First-principles data

At the PBEsol+D3 level, Au₂AsPO₈ (C2) ((001)-plane biaxial strain: +1.5%) shows a theoretical electronic band gap of 1.55 eV.